Computed values

MgCd2Sc6Ga3 (C2/m) | PBEsol | D(E) averaged from about 0.4 eV below to about 0.4 eV above EF 0.718 states/eV per atom | G_Hill 40.59 GPa | modulus of elasticity (Hill average) 103.6 GPa | VRH Poisson's ratio 0.277 | aggregate compressional wave velocity VP 5.068 km/s | aggregate shear-wave velocity VS 2.817 km/s
C14 Co2Ta | MS-PBEl | D(E) averaged from about 0.4 eV below to about 0.4 eV above EF 1.298 states/eV per atom
cubic Fe6GeO8 (No. 225), at 6 GPa | LDA | D(E) averaged from about 0.4 eV below to about 0.4 eV above EF 0.949 states/eV per atom | spin polarization near the Fermi level -95.40 % | max. atomic spin moment ms 1.739 Bohr magnetons
orthorhombic Mo6Ta5Nb (No. 71), at 6 GPa | r²SCAN | D(E) averaged from about 0.4 eV below to about 0.4 eV above EF 0.689 states/eV per atom